Within DFT-HSE06, an IrBi2(001) slab (No. 12) (film 11.4 angstroms in thickness) (remark: doubtful: it includes the strain energy of another functional's geometry) is found to have a surface energy σ of 0.51 J/m². TaMo2 (No. 123) was studied in DFT-r2SCAN, where its volume equals 16.3 A^3/atom. Within DFT (LDA), Rb2ScAlF4Cl4 (I4/mmm) is found to have an enthalpy of formation of -3.05 eV/atom. MnNiS4 (Imma) was studied in DFT-PBEsol (remark: not the ground state), where its enthalpy of formation equals -0.44 eV/atom. Within LAK, Ag4Cu5 (No. 156) is found to have an enthalpy of formation of 0.12 eV/atom. Pb substituting for Sb in Hf2GeSb (R3m) (1 in 13) was studied in DFT-r2SCAN, where its length of lattice vector a equals 3.909 Å, its lattice parameter c equals 20.05 Å, its average distance from the impurity site to the 6 nearest atoms equals 2.969 Å and its lattice volume change on a per-atom basis equals 0.234 %. Within DFT-PBEsol, SmRh2Ge2 (No. 139) is found to have a length of lattice vector a of 4.117 Å, a lattice parameter c of 10.46 Å, a ρ of 9.392 g/cm^3, a mean NN distance of 2.587 Å and a closest atom–atom distance of 2.436 Å. When it is measured, a = 4.125, c = 10.305 Å (CeAl2Ga2 type). Within MACE-MPA-0 (machine-learned potential), Hf2ZrC2N (No. 156) is found to have a bulk modulus of 272 GPa. Si incorporated on the Sb sublattice (site 3 of 7) in In2Ga2Al3Sb7 (No. 1) (1/14 substitution) was studied in DFT-r2SCAN, where its length of lattice vector a equals 4.372 Å, its length of lattice vector b equals 7.619 Å, its lattice parameter c equals 13.32 Å, its average distance from the impurity site to the 4 nearest atoms equals 2.484 Å and its lattice volume change on a per-atom basis equals -1.893 %. The (11-20) surface of Y2ScN3 (P-3m1) (8.4 Å film) was studied in r²SCAN+SOC, where its conduction band minimum below the vacuum level equals 2.39 eV. Within DFT-r2SCAN, Zr incorporated on the Hf sublattice in HfPd2Ag (No. 123) (1/8 substitution) is found to have a substitution energy E_sub of 0.11 eV. Within DFT-HSE06, Cd3Mg3Se5Te (No. 8) is found to have a volume of 28.7 A^3/atom. Neutral antisite Mg on the In sublattice (site 2 of 2) in MgIn2VO6 (No. 146) (40-atom supercell, elemental reference states) was studied in N12 (remark: doubtful: it includes the strain energy of another functional's geometry), where its formation energy equals -2.45 eV. Y4InS3 (No. 139) was studied in DFT-PBEsol, where its enthalpy of formation equals -1.67 eV/atom. Within DFT (LDA), a film, in (001) orientation, of Ti2Rh3 (thickness ≈ 8 Å, Ir substituted for the outermost Rh) is found to have a WF of 4.95 eV. Within DFT-r2SCAN, a Mg4La2AuAg(110) slab (No. 38) (film 4.0 angstroms in thickness) is found to have a surface energy σ of 0.95 J/m². VMo3Ge8 (No. 71) was studied in mBEEF (remark: doubtful: it includes the strain energy of another functional's geometry), where its enthalpy of formation equals -0.19 eV/atom. a CaZrP2(11-20) slab (No. 160) (film 9.4 angstroms in thickness) was studied in DFT (LDA) (remark: doubtful: it includes the strain energy of another functional's geometry), where its surface energy σ equals 1.34 J/m². A neutral Zn-on-Co antisite in YCo2Zn10 (C2/m) (26-atom cell, from the pure elements) was studied in DFT-r2SCAN, where its formation energy equals 0.00 eV. Within r²SCAN-L, Ru incorporated on the In sublattice in CuAu-ordered CuInS2 (1/8 substitution) (remark: doubtful: it includes the strain energy of another functional's geometry) is found to have a substitution energy E_sub of 2.18 eV. Mn2Au4Pd3 (No. 12) was studied in DFT-HSE06 (remark: not the ground state), where its magnetization M equals 1.04 μB/atom. Within BEEF-vdW, Nb2W6Mo3 (No. 12) is found to have a density of states within about 0.4 eV of the Fermi energy of 0.502 states/eV per atom. A neutral Sc vacancy (site 1 of 2) in ScInGaN3 (No. 156) (36-atom supercell, elemental reference states) was studied in r²SCAN+D3(BJ), where its formation energy equals 10.33 eV. A film, in (110) orientation, of Sr4Mg3Ag (about 11 Å thick, orientation given in the ordered crystal's axes, with calcium in place of the outermost strontium) was studied in DFT-HSE06, where its density of states within about 0.2 eV of the Fermi energy equals 0.733 states/eV per atom. Within TM, Hf6NiPd5Ga6 (No. 174) (middle dopant–dopant configuration) is found to have a density of states within about 0.4 eV of the Fermi energy of 0.431 states/eV per atom. Within DFT-r2SCAN, a neutral Ga vacancy (site 4 of 7) in InGa7As3Sb5 (No. 6) (32-atom supercell, elemental reference states) is found to have a formation energy of 2.19 eV. A sheet of W2N3 (P63/mmc) (1 layer) was studied in rVV10, where its cleavage energy equals 0.61 J/m². Cu4Ga3AlSe8 (No. 1) was studied in DFT-HSE06, where its theoretical widest DOS gap near the Fermi level EF equals 1.567 eV and its theoretical ε(lowest unoccupied) − ε(highest occupied) equals 1.567 eV. RhAsP (No. 14) was studied in DFT-r2SCAN, where its length of lattice vector a equals 5.941 Å, its length of lattice vector b equals 5.948 Å, its lattice parameter c equals 5.997 Å, its ρ equals 7.099 g/cm^3, its mean NN distance equals 2.332 Å and its conventional unit cell angle β equals 112.8 deg. A neutral Hg vacancy in Cd2HgO3 (No. 8) (supercell size: 30 atoms) was studied in DFT-HSE06, where its theoretical ε(lowest unoccupied) − ε(highest occupied) equals 0.193 eV, its M_tot per cell equals 2 Bohr magnetons and its largest local magnetic moment (spin contribution) equals 0.708 Bohr magnetons. Within MGGAC, the (100) surface of FePdP (P4/nmm) (5.4 Å film) is found to have a WF of 4.92 eV. Within DFT-r2SCAN, the (0001) surface of BaMn3As3 (P63/m) (6.1 Å film) (remark: doubtful) is found to have an IP of 4.28 eV.